{"formula": "intermetallic PaSc", "sg": "No. 187", "xc": "r2SCAN+rVV10", "ΔEf [eV atom⁻¹]": 0.1}
{"formula": "CuThPO", "sg": "No. 129", "xc": "r2SCAN+rVV10", "ΔEf [eV atom⁻¹]": -2.2}